Simulation summary

Crystal, Symmetry, Case, Functional, Remark, Result
"bare CoSi2(111), ending in a Si-Co-Si trilayer", -, "ordered monolayer of the carboxylic acid C5H10O2 (R-COOH → RCOO* + ½ H2, R = butyl), areal density 4.1 nm⁻², 2-molecule supercell", rev-vdW-DF2, -, "number of tail bonds in the gauche conformation 0 per cell; ⟨N_bonds⟩ (molecule–surface) 2 per molecule; avg. bond length, adsorbate O to substrate Si 1.83 angstrom; adsorbate–substrate bond distance r(O–Co) 2.03 angstrom"
F interstitial in amorphous InGaZnO4, -, "site where it relaxes to a fluoride ion in charge state -1, d(F–In) = 2.10, 2.32 Å, d(F–Zn) = 2.24 Å, EF = E_CBM, μ_F = ½E(F2)", HSE06 hybrid DFT, a learned potential made the glass; not checked against measurements; one site in one model; includes a lasting rearrangement of the glass, "defect formation energy, q = -1 -3.41 eV"
a Ga dangling bond (backed by three N) with added F near the interface of Si3N4 on the polar faces of GaN, -, "0.6 Å into the GaN from interface 1, the Ga face, (0001), of GaN against Si3N4", TASK, one site in one model; a metastable level in HSE06; the glass itself may hold the carrier; a lower structure may be missing; the passivant also bonds to other atoms; the carrier is trapped on other atoms nearby; the same calculation in HSE06 missed its lab check, +1/0 trap level above the GaN valence band edge 0.18 eV
"metal-insulator-metal stack (monoclinic HfO2(010), Mo(110) electrodes, O excess of 5.6 atoms/nm²)", -, Hf atom (bonded to 5 O at 1.99 to 2.41 Å and 1 Mo at 3.44 Å; 2.0 Å from the defect's centre; 2.6 Å into the monoclinic HfO2(010) from the electrode's outer plane) at an O vacancy (1.7 Å into the monoclinic HfO2(010) from the electrode's outer plane) in a stack, PBEsol ΔSCF on r²SCAN geometries, "atoms' shifts narrowly missed their lab check; one small model of the interface; a final state screened by an electron from the metal, up to 1 eV under the poorly screened one; the shift's zero is unsure by a few tenths of an eV; the frozen core made Hf's shifts 21% too large in test molecules", "BE(Hf 4f) − mean BE(Hf 4f in defect-free monoclinic HfO2(010), 3–5.5 Å from the metal) -0.70 eV; initial-state contribution to the Hf 4f core-level shift relative to the average line 3 to 5.5 Å from the metal in defect-free monoclinic HfO2(010) 0.01 eV; screening part of the Hf 4f XPS chemical shift, measured from the mean line position 3–5.5 Å away from the metal in (010)-oriented monoclinic HfO2 with the defect absent -0.71 eV"
Ti3SiC2, "P63/mmc, #194", "vacancy-assisted Mn migration, Si-site substitutional–vacancy pair, vacancy also on the Si site", RPBE on r²SCAN geometries, not checked against measurements, solute–vacancy binding energy (positive = attractive) -0.02 eV
HfO2, Pca21, "La on Hf's site, charge +2, spin 3/2, about C1 symmetry, nucleus: O with 3 Hf at 2.08 to 2.30 Å and 1 O at 2.26 Å, 2.79 Å from the atom with the most spin", DD-PBE0 on HSE06 geometries, "a lower, rearranged state exists; the ground state is unsure; the defect's images may have set the spin's place; the electron may be partly the host's own", ¹⁷O A_iso -16.4 MHz; uniaxial hyperfine constant b of the oxygen-17 nucleus (A∥ = a + 2b) -25.8 MHz; ¹⁷O quadrupole coupling constant -7.93 MHz; Voronoi spin population of the atom 0.484 electrons
"Be-Si co-doped h-BN-like GaN (12.5% Be, 12.5% Si of cation sites), constrained to be planar", -, "cell and ions relaxed to zero stress, single Ga36Be6Si6N48 SQS cell", DFT-LDA, not checked against measurements, unit-cell edge length a 3.193 angstrom; c 4.633 angstrom
Mg on Ga's site with added H near the interface of SiO2 on the polar faces of GaN, -, "Ga-face GaN(0001)/SiO2, interface no. 1, 3.5 Å on the GaN side", HSE06 hybrid DFT, one site in one model; not checked against measurements, "binding energy Eb referenced to an isolated H atom, positive for a bound state, with the defect charge unchanged at 0 4.11 eV; binding energy of H in the p-type limit (EF at the GaN VBM, free-atom reference, positive if bound) 4.03 eV; binding energy with respect to free atomic hydrogen for a mid-gap Fermi level in GaN (positive means favourable) 2.42 eV; BE w.r.t. free H atom (positive = bound, EF at GaN CB edge) 0.82 eV"
P21/c monoclinic Hf0.5Zr0.5O2 with cation-site La (3.12%) and anion-site H (1.56%), -, "cell and ions relaxed to zero stress, single Zr16Hf15LaO63H SQS cell", r²SCAN+rVV10, -, "Q_Bader(La), mean 2.12 e; Q_Bader(Hf), mean 2.72 e; Q_Bader(Zr), mean 2.68 e; Q_Bader(O), mean -1.35 e; Q_Bader(H), mean -0.62 e"
atomic silicon (one atom) on free-standing pristine ML 1H-WS2, -, -, rev-vdW-DF2 on r²SCAN+rVV10 geometries, "r2SCAN+rVV10 missed the one such barrier measured; bonds of the sheet break open; the atom probably desorbs more easily than it passes; assumes that the spin changes freely; partly strain, at r2SCAN+rVV10's lattice constant", Ea for sheet penetration from the landing site 3.31 eV
amorphous Ga-Zn oxide (Ga:Zn = 1:1), -, "O atom (neighbours Ga at 1.83 Å (which has 4 O), Zn at 1.91 Å (4 O), Zn at 1.94 Å (3 O); 3.03 Å from the defect) at an O vacancy (charge 0; the missing O was bonded to 1 Ga and 2 Zn; nearest metals Ga at 1.5 Å, Zn at 1.6 Å, Zn at 1.8 Å, Zn at 2.9 Å and Zn at 3.8 Å)", r2SCAN meta-GGA, such values missed their lab check; a learned potential made the glass, NQCC C_Q for ¹⁷O 5.52 MHz; electric field gradient asymmetry parameter 0.75
SiO2, "P41212, #92", "α-cristobalite type, uniaxial-stress tension in the [110] direction, remaining stresses relaxed", r2SCAN meta-GGA, the structure may change to another form before the highest stress; past the first instability in r2SCAN, length of the most stretched Si–O bond at 52.5% tensile strain 1.766 angstrom; length of the most stretched Si–O bond at 53.8% tensile strain 1.805 angstrom